Simulation summary

When Hf on Ge's site next to interstitial H in α-quartz GeO2 (P3121) (charge 0, spin 1/2, about C1 symmetry, nucleus: H with 1 O at 0.98 Å, part of the defect, 2.73 Å from the atom with the most spin) is calculated with HSE06 (remark: this charge is never the stable one), the isotropic hyperfine constant a of the ¹H nucleus is 16.6 MHz, the ¹H dipolar hyperfine coupling T (A∥ = a<sub>iso</sub> + 2T) is 8.27 MHz, the spin-up minus spin-down electron count in the atom's Voronoi cell is 0.017 electrons, the PAW-sphere s spin population of the atom is 0.004 electrons and the atomic p spin population ρ<sub>p</sub> (PAW sphere) is 0.002 electrons.

We ran HSE06 on the hydrogen–tungsten complex (H<sub>i</sub>–W<sub>Hf</sub>) in HfO<sub>4</sub>Zr (Pc, monoclinic) (polar orthorhombic phase, Hf and Zr in alternate (001) planes, charge +1, spin 1, about C1 symmetry, nucleus: H with 1 O at 0.97 Å, 1 W at 2.41 Å and 1 Zr at 2.41 Å, part of the defect, 2.41 Å from the atom with the most spin) and found that its isotropic hyperfine constant a of the ¹H nucleus is 5.68 MHz, its ¹H dipolar hyperfine coupling T (A∥ = a<sub>iso</sub> + 2T) is 4.65 MHz, its spin-up minus spin-down electron count in the atom's Voronoi cell is 0.017 electrons and its PAW-sphere s spin population of the atom is 0.003 electrons.

We ran DD-PBE0 on HSE06 geometries on a vacancy of B next to interstitial H in BN (F-43m) (charge -1, spin 1/2, about Cs symmetry, nucleus: H with 1 N at 1.04 Å, part of the defect, 2.09 Å from the atom with the most spin) and found that its isotropic hyperfine constant a of the ¹H nucleus is 1.54 MHz, its ¹H dipolar hyperfine coupling T (A∥ = a<sub>iso</sub> + 2T) is 6.33 MHz and its spin-up minus spin-down electron count in the atom's Voronoi cell is 0.014 electrons.

When the hydrogen–hafnium complex (H<sub>i</sub>–Hf<sub>Y</sub>) in C-type O<sub>3</sub>Y<sub>2</sub> (charge +1, spin 1/2, on the Y site with 6 O at a mean 2.28 Å, about C1 symmetry, nucleus: H with 6 O at 2.38 to 2.59 Å and 4 Y at 2.41 to 2.49 Å, part of the defect and with the most spin) is calculated with r2SCAN on HSE06 geometries (remark: this charge is never the stable one), the isotropic hyperfine constant a of the ¹H nucleus is 1091 MHz, the ¹H dipolar hyperfine coupling T (A∥ = a<sub>iso</sub> + 2T) is 1.08 MHz and the spin-up minus spin-down electron count in the atom's Voronoi cell is 0.581 electrons.

We ran PBEsol on HSE06 geometries on Li on Mg's site next to interstitial H in MgO (Fm-3m) (charge -1, spin 1/2, about C3v symmetry, nucleus: H with 1 Li at 1.69 Å, 3 O at 1.90 Å and 3 Mg at 1.97 Å, part of the defect and with the most spin) (remark: this charge is never the stable one) and found that its isotropic hyperfine constant a of the ¹H nucleus is 1035 MHz, its ¹H dipolar hyperfine coupling T (A∥ = a<sub>iso</sub> + 2T) is 5.81 MHz and its spin-up minus spin-down electron count in the atom's Voronoi cell is 0.473 electrons.

We ran PBEsol on HSE06 geometries on the hydrogen–manganese complex (H<sub>i</sub>–Mn<sub>Ga</sub>) in hexagonal GaN (charge +1, spin 2, about Cs symmetry, nucleus: H with 1 N at 1.01 Å and 1 Mn at 1.94 Å, part of the defect, 1.94 Å from the atom with the most spin) and found that its isotropic hyperfine constant a of the ¹H nucleus is -3.51 MHz, its ¹H dipolar hyperfine coupling T (A∥ = a<sub>iso</sub> + 2T) is 12.7 MHz and its spin-up minus spin-down electron count in the atom's Voronoi cell is 0.104 electrons.

When the hydrogen–germanium complex (H<sub>i</sub>–Ge<sub>La</sub>) in A-type La<sub>2</sub>O<sub>3</sub> (charge +1, spin 1/2, about Cs symmetry, nucleus: H with 1 O at 0.98 Å and 4 La at 2.88 to 2.91 Å, part of the defect, 2.31 Å from the atom with the most spin) is calculated with HSE06 (remark: this charge is never the stable one), the isotropic hyperfine constant a of the ¹H nucleus is -4.44 MHz, the ¹H dipolar hyperfine coupling T (A∥ = a<sub>iso</sub> + 2T) is 11.6 MHz, the spin-up minus spin-down electron count in the atom's Voronoi cell is 0.104 electrons, the PAW-sphere s spin population of the atom is -0.001 electrons and the atomic p spin population ρ<sub>p</sub> (PAW sphere) is 0.005 electrons.